DFT results

r2SCAN+rVV10 predicts that AgScTe2 (space group P-4m2, #115) has an effective mass of electrons of 1.20 m0.
r2SCAN+rVV10 predicts that RbBeBr3 (space group C2/m, #12) has an effective mass of electrons of 0.35 m0.
DFT (r2SCAN) gives PrTm3S6 (space group P2_1/m, #11) an effective mass of electrons of 0.68 m0.
r2SCAN+U+rVV10 predicts that Mn2BrF3 (space group P-3m1, #164) has an effective mass of electrons of 0.44 m0.
DFT (r2SCAN) gives Li3Pm2DySe6 (space group C2/m) an effective mass of electrons of 0.45 m0.
DFT (r2SCAN) predicts that Y6MnSi2S14 (space group P3) has an effective mass of electrons of 1.00 m0.
r2SCAN+U gives BaFe4InO7 (space group P21) an effective mass of electrons of 0.40 m0.
DFT (r2SCAN) gives K2Zr2O5 (space group Pnna) an effective mass of electrons of 1.60 m0.
r2SCAN+rVV10 gives Cs2MgI2Br2 (space group I4/mmm, #139) an effective mass of electrons of 0.55 m0.
DFT (r2SCAN) gives Na2Re3S6 (space group C2/c, #15) an effective mass of electrons of 2.30 m0.
DFT (r2SCAN) gives YScO2S (space group P4mm, #99) an effective mass of electrons of 0.92 m0.
DFT (r2SCAN) gives Cs3HSe2O8 (space group C2/c) an effective mass of electrons of 0.58 m0.
r2SCAN+U gives MnGeTeO6 (space group P312, #149) an effective mass of electrons of 0.38 m0.
r2SCAN+rVV10 gives ordered Sr0.5Ca0.5As (space group P-62m, #189) an effective mass of electrons of 0.28 m0.
r2SCAN+rVV10 predicts that KAg2RhCl6 (space group R-3, #148) has an effective mass of electrons of 9.00 m0.
DFT (r2SCAN) predicts that Na2TlRhO4 (space group P2/m) has an effective mass of electrons of 0.62 m0.
r2SCAN+rVV10 gives K2PtBr4 (space group P4/mmm) an effective mass of electrons of 0.70 m0.
r2SCAN+rVV10 predicts that GdRhBr6 (space group C2, #5) has an effective mass of electrons of 2.10 m0.
r2SCAN+rVV10 predicts that LiHgUCl6 (space group P312, #149) has an effective mass of electrons of 44.00 m0.
DFT (r2SCAN) gives Ba2(O2)F2 (space group P2_1/c, #14) an effective mass of electrons of 1.10 m0.
r2SCAN+rVV10 predicts that PbInBrF2 (space group P21/m) has an effective mass of electrons of 0.95 m0.
DFT (r2SCAN) predicts that Ba2LaCu5S6 (space group C2/m, #12) has an effective mass of electrons of 0.80 m0.
DFT (r2SCAN) predicts that Cd3GeO5 (space group P4/nmm) has an effective mass of electrons of 0.22 m0.
DFT (r2SCAN) gives BaY2Ge3O10 (space group P2_1/m, #11) an effective mass of electrons of 0.48 m0.